Calculated properties

Within SevenNet-l3i5 (machine-learned potential), strontium zirconium niobium oxide (Sr3ZrNb2O9) (#164) is found to have a bulk modulus of 165 GPa.
Within PET-OMAD-S+D3(BJ) (machine-learned potential), CsRbPdBr5Cl (#44) is found to have a bulk modulus of 19 GPa.
CuAu-I-type GaSb0.5As0.5 was studied in DFT-PBE, where its bulk modulus equals 51 GPa.
Within DFT-PBEsol, LiAgTaNbO6 (R3) is found to have a bulk modulus of 120 GPa.
intermetallic CoAg (#129) was studied in PET-OMat-S (machine-learned potential), where its bulk modulus equals 115 GPa.
ordered ZnSe0.5S0.5 (#115) was studied in DFT-PBEsol, where its bulk modulus equals 72 GPa.
Sr4TeS3 (Pm-3m) was studied in DFT-PBEsol, where its bulk modulus equals 47 GPa.
AlB5P5N (#157) was studied in PET-MAD-S 1.6 (machine-learned potential), where its bulk modulus equals 164 GPa.
Within MACE-MPA-0 (machine-learned potential), cadmium scandium indium selenide (CdScInSe4) (#16) is found to have a bulk modulus of 23 GPa.
ordered W0.25Mo0.75S2 (#187) was studied in SevenNet-0+D3(BJ) (machine-learned potential), where its bulk modulus equals 74 GPa.
MgZn5S3Te3 (#157) was studied in PET-OMAD-S (machine-learned potential), where its bulk modulus equals 54 GPa.
In4B2P3As3 (#8) was studied in PET-MAD-S 1.6 (machine-learned potential), where its bulk modulus equals 77 GPa.
Within DFT-PBEsol, Mg2SnSiN4 (#7) is found to have a bulk modulus of 148 GPa.
Al4Sb2AsP (#111) was studied in DFT-PBE, where its bulk modulus equals 60 GPa.
A15 Mo3Al (#223) was studied in EAM (force field), where its bulk modulus equals 211 GPa.
Rb4F2BrCl (#83) was studied in DFT-r2SCAN, where its bulk modulus equals 17 GPa.
Within DFT-PBE, ordered Ga0.8Al0.2P (#44) is found to have a bulk modulus of 78 GPa.
WSiC2 (#186) was studied in MACE-MPA-0 (machine-learned potential), where its bulk modulus equals 158 GPa.
scandium aluminum nitride (Sc2AlN3) (#71) was studied in PET-OMat-S (machine-learned potential), where its bulk modulus equals 209 GPa.
CrFe2 (Fmmm) was studied in MEAM (force field) (remark: not the ground state), where its bulk modulus equals 185 GPa.
K3S2O (#143) was studied in SevenNet-l3i5 (machine-learned potential), where its bulk modulus equals 26 GPa.
Within SevenNet-0 (machine-learned potential), Li4Ag8ZnGa3 (Pm-3m) is found to have a bulk modulus of 66 GPa.
W3Mo5 (Pmmm) was studied in PET-OMAD-S (machine-learned potential), where its bulk modulus equals 273 GPa.
Within PET-OMAD-S+D3(BJ) (machine-learned potential), Pb4HfZr3S12 (Pm) is found to have a bulk modulus of 41 GPa.